DFT results

Within r2SCAN + SOC, Tl(NO3)3·3H2O (R-3) is found to have a spin splitting ΔE_VB of 0.00 meV, an α (VB spin splitting) of 0.00 eV Å, a CB spin splitting of 0.00 meV and a linear spin-splitting coefficient of the conduction band of 0.00 eV Å.
tetragonal Sr₂(HF)₂(HF₂)₂(PF₆)F (P4₁22, #91) was studied in r2SCAN + SOC, where its spin splitting ΔE_VB equals 0.00 meV and its CB spin splitting equals 0.00 meV.